Crystal & Symmetry & Theory & Remark & Result & measured \\
\hline
W$_{2}$RhPt & Pmm2, orthorhombic & r²SCAN & metallic, and in good metals electrons carry most of the heat & bulk modulus divided by modulus of rigidity 1.86; longitudinal wave velocity 5.45 km s⁻¹; transverse wave speed c$_{T}$ 3.05 km s⁻¹; average elastic wave velocity v$_{m}$ 3.40 km s⁻¹; θ$_{D}$ 411 K; κ$_{L}$,min 1.1 W/m-K & - \\
Y$_{6}$Mg$_{5}$Ag & Cmmm, orthorhombic & r²SCAN & - & 4d orbital population per Y atom (occupied states) 2.4; yttrium 4d band centre (filled states only, Fermi level at zero) -1.19 eV; 4d orbital population per Ag atom (occupied states) 9.7; silver 4d band centre (filled states only, Fermi level at zero) -4.92 eV & - \\
NH$_{4}$CH$_{2}$NS$_{2}$ & Cc, monoclinic & r2SCAN+rVV10 & - & average Bader volume of C 8.6 Å^3; average Bader volume of H 3.1 Å^3; average Bader volume of N 16.3 Å^3; average Bader volume of S 31.1 Å^3 & - \\
ZrV$_{2}$Ni$_{4}$As$_{4}$ & Pm, monoclinic & HSE & - & calculated E$_{gap}$ 0.00 eV & - \\
PbInSe$_{2}$ & Cm, monoclinic & r2SCAN+rVV10 & - & 6s orbital population per Pb atom (occupied states) 1.9; occupied Pb 6s band centre relative to the VBM -7.77 eV; 6p orbital population per Pb atom (occupied states) 1.7; 5s orbital population per In atom (occupied states) 1.2; occupied In 5s band centre relative to the VBM -5.39 eV; 5p orbital population per In atom (occupied states) 1.5 & - \\
LaCo$_{6}$Zn$_{6}$ & Immm, orthorhombic & r²SCAN & - & plasma frequency 3.65 eV; square root of the mean-square Fermi velocity 4.38 ×10⁵ m/s; ρ$_{0}$ × λ 19.6 ×10⁻¹⁶ Ω m²; smallest intraband plasma frequency 2.83 eV; plasma frequency along the direction where it is highest 4.83 eV; figure of merit ρλ along the optimal transport axis 12.1 ×10⁻¹⁶ Ω m² & - \\
OF$_{2}$ & Pnma, orthorhombic & r2SCAN+rVV10 & - & VB1–VB2 splitting 0.00 eV & - \\
CaPt$_{6}$B$_{4}$ & P$\bar{3}$m1, trigonal & r²SCAN & - & plasma frequency 4.29 eV; square root of the mean-square Fermi velocity 6.23 ×10⁵ m/s; ρ$_{0}$ × λ 17.6 ×10⁻¹⁶ Ω m²; smallest intraband plasma frequency 3.96 eV; plasma frequency along the direction where it is highest 4.45 eV; figure of merit ρλ along the optimal transport axis 17.0 ×10⁻¹⁶ Ω m² & - \\
LaCeAl2O6 & R32 & HSE & - & calculated smallest valence-to-conduction band separation at the same k-point 3.59 eV & - \\
WTeBr$_{9}$ & P2$_{1}$/m, monoclinic & r2SCAN+U+rVV10 & - & m$_{e}$* along b 2.0 m_0; electron effective mass at 19° from the normal to the ab plane 5.8 m_0; m$_{e}$* at 19° from a 34 m_0 & - \\
ZnGe2Br6 & C2/c & r2SCAN+rVV10 & - & calculated E$_{gap}$ 2.46 eV & - \\
NaPrSe$_{2}$ & R$\bar{3}$m, rhombohedral & r2SCAN+rVV10 & 4f levels left out & calculated volume deformation potential of the minimum direct band gap 2.13 eV; incompressibility K 38.8 GPa & - \\
La5BiSb4 & Immm & r2SCAN+rVV10 & - & CIELAB lightness L* 67; a* -1; CIELAB b* -1; colour coordinate C* (CIELAB) 1 & - \\
TiV5Fe6 & Cmmm & r²SCAN & - & Ti 3d partial density of states at the Fermi level per eV per Ti atom 0.52; V 3d partial density of states at the Fermi level per eV per V atom 0.78; Fe 3d partial density of states at the Fermi level per eV per Fe atom 0.46 & - \\
La$_{2}$Pd$_{3}$PtGe$_{4}$ & P$\bar{4}$m2, tetragonal & r²SCAN & - & volume-specific absorption cross-section σ$_{abs}$/V of a small sphere in H₂O (400–700 nm) 24 μm²/μm³; volume-specific absorption cross-section σ$_{abs}$/V of a small sphere in H₂O (700–1350 nm) 6.5 μm²/μm³ & - \\
orthorhombic GeS & - & r2SCAN+rVV10 & - & hydrostatic pressure coefficient of the energy gap -37.2 meV/GPa; calculated band gap volume deformation potential 0.97 eV; calculated volume deformation potential of the minimum direct band gap 0.97 eV; incompressibility K 26.1 GPa & bulk modulus = 40.7 GPa (alpha-SnS type) \\
PtTiS$_{4}$ & P2/m, monoclinic & r2SCAN+rVV10 & - & electric field gradient V$_{zz}$ at Ti -1.18 ×10²¹ V/m²; asymmetry parameter of the electric field gradient at Ti 0.64; Ti quadrupolar coupling magnitude 7.04 MHz; highest Ti NQR frequency 1.44 MHz & - \\
CaYAuSe3 & P21/m & r²SCAN & - & ε$_{1}$ at 633 nm 9.1; imaginary part of the dielectric function at 633 nm 2.3 & - \\
SrMgCuGa$_{2}$ & Imm2, orthorhombic & r²SCAN & - & D(E$_{F}$) 0.46 per eV per atom & - \\
Hf$_{4}$ZnC$_{2}$Sb & P$\bar{6}$m2, hexagonal & r²SCAN & - & spectral reflectance R(λ) at 450 nm 42 %; spectral reflectance R(λ) at 550 nm 53 %; spectral reflectance R(λ) at 633 nm 63 %; spectral reflectance R(λ) at 650 nm 62 % & - \\
TaNiIrAl & I-4m2 & r²SCAN & - & C$_{11}$ 312 GPa; C$_{12}$ 176 GPa; C$_{13}$ 203 GPa; C$_{33}$ 326 GPa; C$_{44}$ 123 GPa; C$_{66}$ 87.8 GPa & - \\
Sc$_{2}$Rh$_{5}$Ge & Pbam, orthorhombic & r²SCAN & - & modulus of elasticity in shear 84.5 GPa; Young's modulus (Y) 221 GPa; lateral contraction ratio ν 0.31; volumetric mass density 9.51 g/cm^3; incompressibility K 194 GPa; elastic anisotropy (universal index) 0.38 & - \\
Sm$_{2}$SeCl$_{4}$ & C2/c, monoclinic & r2SCAN+rVV10 & - & electron effective mass 2.40 m_0 & - \\
K2Pb2Te2Se & C2/m & r2SCAN shifted to the HSE06 gap + SOC & - & index of refraction at 589 nm for light polarized perpendicular to the ab-plane 2.66; n$_{b}$(589 nm) 3.04; a-axis refractive index at 589 nm 3.16 & - \\